carbon (Fd-3m, cubic), complex formed by a H interstitial defect and the vacancy by HSE06 => binding energy (positive if they attract) (Fermi level at the valence band's top) 4.13 eV, binding energy (positive if they attract) (Fermi level at mid-gap) 6.03 eV, binding energy (positive if they attract) (between neutral defects) 6.15 eV
paraelectric tin hypothiodiphosphate, neutral P monovacancy, P-rich by r2SCAN (remark: Another defect let the crystal relax to a form that is 5 meV per atom lower, so the crystal is unstable at 0 K, and these numbers are for the undistorted form) => formation energy 2.2 eV
InGeTe3 (R-3, rhombohedral), Sb incorporated on the Te sublattice, in the growth that favours it most by r2SCAN+rVV10 with HSE06 band edges => formation energy with Fermi level at valence band top (charge +1) 0.28 eV, formation energy with Fermi level at valence band top (charge 0) 1.21 eV, formation energy with Fermi level at valence band top (charge -1) 1.48 eV
dicopper oxide (Cmcm, orthorhombic), (021) surface plane, terminated by a half layer of Cu over Cu and O, from the bulk band edges by HSE06 => ionization energy 5.6 eV; vs experimental value: Cu2O (Pn-3m): ionisation energy = 5.15 eV (photoemission threshold)
Pt5ZnAs (P4/mmm), (001) surface, ending in half a plane of As over 2 Pt by r2SCAN => surface energy 1.2 J/m2
YAg2In intermetallic (Fm-3m, cubic), (111) surface plane, terminated by a half layer of Ag over In and, on the other side, terminated by a half layer of Ag over Y by r2SCAN => mean surface energy 1.21 J/m², mean tensile surface stress averaged over directions 1.4 N/m
Pr4N2Te3 (Pnma, orthorhombic), (011) surface plane, terminated by Te over Pr, from the bulk band edges by r2SCAN+rVV10 (remark: 4f levels left out) => electron affinity 3.7 eV
corundum-type chromic oxide, (10-11) surface plane, terminated by O over Cr, O and Cr by r2SCAN+U => filled surface states above valence top 0.81 eV, empty surface states below conduction bottom 0.65 eV, tensile surface stress averaged over directions 0.3 N/m
FeN (F-43m), (111) surface, ending in N over Fe, from the bulk band edges by r2SCAN => ionization energy 6.1 eV
double perovskite strontium yttrium tantalate, N incorporated on the O sublattice, site 4e at 0.35 0.23 0.04 by r2SCAN with HSE06 band edges (remark: further charges may be stable) => transition level above valence band (+3/+2) 1.11 eV, transition level below conduction band (+3/+2) 4.36 eV, transition level above valence band (+2/0) 1.84 eV, transition level below conduction band (+2/0) 3.63 eV, transition level above valence band (0/-1) 2.21 eV, transition level below conduction band (0/-1) 3.26 eV
SrMn(SeO3)2 (P21/c), (001) surface, ending in MnSeO over half a plane of O, half a plane of O and O, from the bulk band edges by r2SCAN+U => ionization energy 5.3 eV
lutetium copper oxide LuCu2O4 (I4_1/a, tetragonal), (211) surface plane, terminated by O over LuO2, from the bulk band edges by r2SCAN => electron affinity 5.1 eV
alpha-gallium(III) nitride, complex formed by a N monovacancy and Al incorporated on the Ga sublattice by r2SCAN => metastable transition level above valence band (+3/+2) 0.00 eV, metastable transition level above valence band (+2/+1) -0.09 eV
B-niobia (C2/c, monoclinic), (100) surface plane, terminated by O over Nb by r2SCAN => outer atoms move out from slab middle (O) 0.04 Å
europium iridium aluminum silicide EuIrAl4Si2 (P4/mmm, tetragonal), (001) surface plane, terminated by a half layer of Eu over Si by r2SCAN => work function 2.8 eV
Cr4GeS8 (F-43m, cubic), (110) surface plane, terminated by S (out of CrS2) over CrS (out of CrS2) and Cr2GeS4, from the bulk band edges by HSE06 => ionization energy 6.3 eV